Computed values

rhombohedral ordered Pb$_3$P$_{0.5}$As$_{1.5}$ (R$\bar{3}$m) was studied in PET-MAD-S 1.6 (machine-learned potential), where its lowest zone-centre optic mode frequency (negative when imaginary) equals -70.31 cm^-1.
WMoSe2Te2 (P3m1) (-0.8% uniaxial strain along [1-100]) was studied in MACE-MPA-0+D3(BJ) (machine-learned potential), where its lowest zone-centre optic mode frequency (negative when imaginary) equals 18.35 cm^-1.
monoclinic WNbMo$_2$ (C2/m) was studied in PET-OMat-S (machine-learned potential), where its lowest zone-centre optic mode frequency (negative when imaginary) equals 139.0 cm^-1.
Within SevenNet-l3i5 (machine-learned potential), rhombohedral SnTiN$_2$ (R$\bar{3}$m) is found to have a lowest zone-centre optic mode frequency (negative when imaginary) of -228.8 cm^-1.
BaPbSn2O6 (P4/mmm) was studied in SevenNet-0 (machine-learned potential), where its lowest zone-centre optic mode frequency (negative when imaginary) equals -87.40 cm^-1.
Within GGA-PBEsol, a two-dimensional (2D) nanosheet of magnesium diiodide is found to have a lowest zone-centre optic mode frequency (negative when imaginary) of 62.72 cm^-1.
Within r²SCAN, a two-dimensional (2D) nanosheet of Bi$_2$Se$_2$Te is found to have a lowest zone-centre optic mode frequency (negative when imaginary) of 39.45 cm^-1.
Ta2Cr2CN3 (C2/m) was studied in MACE-MPA-0 (machine-learned potential), where its lowest zone-centre optic mode frequency (negative when imaginary) equals 89.85 cm^-1.
Within r²SCAN+D3(BJ)-ATM, trigonal ordered AlSe$_{0.75}$S$_{0.25}$ (P3m1) ([11$\bar{2}$0] axis strained uniaxially by +1%) is found to have a lowest zone-centre optic mode frequency (negative when imaginary) of 20.46 cm^-1 and an average ε$_∞$ of 5.698.
orthorhombic ordered Cd$_{0.5}$Zn$_{0.5}$Se$_{0.75}$Te$_{0.25}$ (Pmm2) was studied in PET-MAD-S 1.6 (machine-learned potential), where its lowest zone-centre optic mode frequency (negative when imaginary) equals 41.85 cm^-1.
Within GGA-PBE, rock-salt thallous bromide (Fm$\bar{3}$m) ([001] axis strained uniaxially by +1.2%) is found to have a lowest zone-centre optic mode frequency (negative when imaginary) of 38.38 cm^-1 and an average ε$_∞$ of 4.554. Experiment gives unstrained TlBr (CsCl type, Pm-3m) an electronic permittivity of 5.41.
cubic Ge$_2$AlTaO$_6$ (Fm$\bar{3}$m) was studied in MACE-MPA-0 (machine-learned potential), where its lowest zone-centre optic mode frequency (negative when imaginary) equals -234.4 cm^-1.
Within PBE+D3(BJ), trigonal ordered Ge$_{0.75}$Sn$_{0.25}$ (P3m1) is found to have a lowest zone-centre optic mode frequency (negative when imaginary) of 36.80 cm^-1.
trigonal BaPb$_2$S$_3$ (P$\bar{3}$m1) was studied in PET-OMat-S (machine-learned potential), where its lowest zone-centre optic mode frequency (negative when imaginary) equals 30.68 cm^-1.
Within MACE-MPA-0 (machine-learned potential), FeCoP (Amm2) is found to have a lowest zone-centre optic mode frequency (negative when imaginary) of 62.17 cm^-1.
hexagonal trisodium arsenide (P6$_3$/mmc) was studied in MACE-MPA-0 (machine-learned potential), where its lowest zone-centre optic mode frequency (negative when imaginary) equals 62.29 cm^-1.
tetragonal ZnSnO$_2$ (P4mm) (at 2 GPa) was studied in PBEsol+U+D3(BJ), where its lowest zone-centre optic mode frequency (negative when imaginary) equals 147.8 cm^-1.
Within MACE-MPA-0 (machine-learned potential), tetragonal ordered Sn$_{0.5}$Ge$_{0.25}$Si$_{0.25}$O$_2$ (I$\bar{4}$) is found to have a lowest zone-centre optic mode frequency (negative when imaginary) of 90.13 cm^-1.
Within WC, orthorhombic ordered Mg$_{0.625}$Cd$_{0.375}$Se (P222) is found to have a lowest zone-centre optic mode frequency (negative when imaginary) of 43.61 cm^-1.
Within PET-MAD-S 1.6 (machine-learned potential), monoclinic ordered Ge$_{1.5}$Sn$_{1.5}$N$_4$ (Pm) is found to have a lowest zone-centre optic mode frequency (negative when imaginary) of 67.26 cm^-1.
hexagonal Na$_2$MgSn (P6$_3$/mmc) (+3% biaxial strain parallel to (0001), zero out-of-plane strain) was studied in PET-OMat-S (machine-learned potential), where its lowest zone-centre optic mode frequency (negative when imaginary) equals 44.27 cm^-1.
rock-salt SnSb (Fm-3m) (+2.4% biaxial strain in the (001) plane) was studied in SevenNet-l3i5 (machine-learned potential), where its lowest zone-centre optic mode frequency (negative when imaginary) equals -75.00 cm^-1.
Within GGA-PBE, wurtzite beryllium monoxide is found to have a lowest zone-centre optic mode frequency (negative when imaginary) of 327.3 cm^-1 and an average ε$_∞$ of 3.095. When it is measured, the electronic permittivity is 2.95 (square of refractive index).
cubic ScNiSb (F$\bar{4}$3m) (in the unit cell of HoNiSb) was studied in GGA-PBEsol, where its lowest zone-centre optic mode frequency (negative when imaginary) equals 163.4 cm^-1.
Within GGA-PBE, Ba2ZrSnO6 (P4/mmm) is found to have a lowest zone-centre optic mode frequency (negative when imaginary) of 83.58 cm^-1.
tetragonal SrHfCu$_2$Sb$_4$ (P4mm) was studied in PET-MAD-S 1.6 (machine-learned potential), where its lowest zone-centre optic mode frequency (negative when imaginary) equals 11.92 cm^-1.
Within SevenNet-0 (machine-learned potential), cubic Pt$_2$BeGe (Fm$\bar{3}$m) is found to have a lowest zone-centre optic mode frequency (negative when imaginary) of -181.1 cm^-1.
Within MACE-MPA-0 (machine-learned potential), hexagonal NaNbSe$_2$ (P6$_3$/mmc) ((0001) in-plane biaxial strain of -1.2%) is found to have a lowest zone-centre optic mode frequency (negative when imaginary) of 35.37 cm^-1.
Within PET-OMat-S (machine-learned potential), PbCdSSe (R3m) (at 4 GPa) is found to have a lowest zone-centre optic mode frequency (negative when imaginary) of 68.82 cm^-1.
Within PET-MAD-S 1.6+D3(BJ) (machine-learned potential), tetragonal AgCuBr$_2$ (P$\bar{4}$m2) (in the unit cell of AgCuCl$_2$) is found to have a lowest zone-centre optic mode frequency (negative when imaginary) of 32.05 cm^-1.
Within CHGNet 0.3.0 (machine-learned potential), ZrO2 (P42/nmc) (-1% uniaxial strain along [001]) is found to have a lowest zone-centre optic mode frequency (negative when imaginary) of 45.78 cm^-1.
Within GGA-PBEsol, zinc-blende gallium mononitride (F$\bar{4}$3m) (+2.4% biaxial strain parallel to (001), zero out-of-plane strain) is found to have a lowest zone-centre optic mode frequency (negative when imaginary) of 493.5 cm^-1 and an average ε$_∞$ of 6.295. Experimentally, unstrained GaN (zinc blende, F-43m) has an electronic permittivity of 5.35 (single crystal, 300 K).